First-principles data

1. BiLaO2Te (space group P21/m): DFT-PBEsol volume 23 Å³ per atom
2. copper zinc tin sulfide (Cu2ZnSnS4) (space group Ama2): DFT-HSE06 calculated band gap 0.0 eV